Task: estimate the r2SCAN+rVV10 result for Ag3(CO3)2 (space group P-1).
Answer: nearest neighbours (C–O) 1.27 Å and nearest neighbours (Ag–O) 2.17 Å

Q: What does DFT (r2SCAN) give for As₂Ni₄Tm (space group P4₂/mnm)?
A: The volume is 13.6 Å³/atom.

Q: What does r2SCAN+rVV10 give for BaBi₂CaZn (space group Cmc2₁)?
A: The volume is 32.7 Å³/atom.

Q: What does r2SCAN+rVV10 give for Cs2SnS2 (space group P21/c)?
A: The mean Bader basin volume (Cs) is 39.2 Å³, the mean Bader basin volume (Sn) is 31.2 Å³ and the mean Bader basin volume (S) is 37.2 Å³.

Q: What does r2SCAN+U give for CeLiO₄Ti (space group P4/nmm)?
A: The site moments (Ce) is 0.93 μB.

Task: estimate the DFT (r2SCAN) result for YNi2As2 (space group P4/nmm).
Answer: states at the Fermi level per eV per atom of its element (Y 4d) 0.31, states at the Fermi level per eV per atom of its element (Ni 3d) 0.41, states at the Fermi level per eV per atom of its element (As 4s) 0.021 and states at the Fermi level per eV per atom of its element (As 4p) 0.21

Task: estimate the DFT (r2SCAN) result for Co₂Ir₃Rh₅ (space group C2/m).
Answer: mean Bader charge (Co) 0.47 e, mean Bader charge (Rh) -0.07 e and mean Bader charge (Ir) -0.20 e

Task: estimate the DFT (r2SCAN) result for Ag₂Ga₅Mg₄ (space group P2/m).
Answer: volume 18.2 Å³/atom

Task: estimate the r2SCAN+rVV10 result for Tl(IO₃)₃ (thallium(III) iodate) (space group R3̄).
Answer: mean Bader basin volume (Tl) 15.3 Å³, mean Bader basin volume (I) 16.4 Å³ and mean Bader basin volume (O) 14.5 Å³

Q: What does DFT (r2SCAN) give for RhScZr₂ (space group P4mm)?
A: The magnetisation is 0.11 T and the spin polarisation at Fermi level is 21 %.

Task: estimate the DFT (r2SCAN) result for Mg₁₄VZn (space group P6̄m2).
Answer: mean Bader basin volume (Mg) 15.2 Å³, mean Bader basin volume (V) 63.6 Å³ and mean Bader basin volume (Zn) 41.6 Å³

Q: What does DFT (r2SCAN) give for Al₇InLa₈O₂₄ (space group Pm3̄m)?
A: The electrons per atom (filled shells, In 5p) is 0.6, the band centre from the valence band top (filled shells, In 5p) is -3.97 eV, the electrons per atom (filled shells, Al 3p) is 0.6, the band centre from the valence band top (filled shells, Al 3p) is -3.89 eV, the electrons per atom (filled shells, O 2p) is 5.0 and the band centre from the valence band top (filled shells, O 2p) is -2.19 eV.

Q: What does DFT (r2SCAN) give for CoSn-type PbRh?
A: The elastic constant (C11) is 206 GPa, the elastic constant (C12) is 96.6 GPa, the elastic constant (C13) is 74.1 GPa, the elastic constant (C33) is 226 GPa and the elastic constant (C44) is 49.1 GPa.

Task: estimate the DFT (r2SCAN) result for BaLaZn₄ (space group Imm2).
Answer: quadrupole coupling size (La) 32.9 MHz and highest NQR line (La) 6.58 MHz

Task: estimate the r2SCAN shifted to the HSE06 gap result for AlLa₂MnS₆ (space group P2₁/c).
Answer: computed onset above band gap 0.23 eV, onset of direct absorption at 10 per μm 1.68 eV, direct absorption at 589 nm 13 per μm and efficiency of an ideal solar cell 0.5 μm thick by direct absorption 26.5 %

Q: What does DFT (r2SCAN) give for Au2HfIn (space group Fm-3m)?
A: The states at the Fermi level per eV per atom of its element (Au 5d) is 0.058, the states at the Fermi level per eV per atom of its element (Hf 5d) is 0.53, the states at the Fermi level per eV per atom of its element (In 5s) is 0.020 and the states at the Fermi level per eV per atom of its element (In 5p) is 0.20.

Task: estimate the DFT (r2SCAN) result for NSe₂Ti₆ (space group C2/m).
Answer: formation energy -1.06 eV/atom

Task: estimate the r2SCAN+U+rVV10 shifted to the HSE06 gap result for Cl₈Fe₃ (space group C2/m).
Answer: refractive index at 589 nm (along b) 1.90, refractive index at 589 nm (at 27° from c) 2.08 and refractive index at 589 nm (at 24° from a) 2.20

Q: What does DFT (r2SCAN) give for La3CoRu (space group P21/m)?
A: The mean Bader charge (La) is 0.95 e, the mean Bader charge (Co) is -0.97 e and the mean Bader charge (Ru) is -1.89 e.

Q: What does DFT (r2SCAN) give for BaPd₉Sr₂ (space group R3̄m)?
A: The colour CIELAB (L*) is 79, the colour CIELAB (a*) is -3, the colour CIELAB (b*) is 5 and the colour CIELAB (C*) is 6.

Task: estimate the r2SCAN+U+rVV10 shifted to the HSE06 gap result for Cl₈Fe₂Os (space group P1).
Answer: refractive index at long wavelengths 2.18, electronic permittivity 4.76, refractive index at 589 nm 2.04, birefringence at long wavelengths 0.379, birefringence at 589 nm 0.332 and onset of direct absorption at 1 per μm 1.25 eV

Q: What does DFT (r2SCAN) give for Ag₂Au₂Zn (space group Cmc2₁)?
A: The volume is 17.2 Å³/atom.

Q: What does DFT (r2SCAN) give for CaGaGeIr₂ (space group P4/nmm)?
A: The computed band gap is 0.00 eV.

Q: What does r2SCAN+rVV10 shifted to the HSE06 gap give for Br₂I₄In₂Np (space group C2/m)?
A: The computed onset above band gap is 0.17 eV, the onset of direct absorption at 10 per μm is 2.57 eV, the direct absorption at 589 nm is 2.5 per μm and the efficiency of an ideal solar cell 0.5 μm thick by direct absorption is 21.1 %.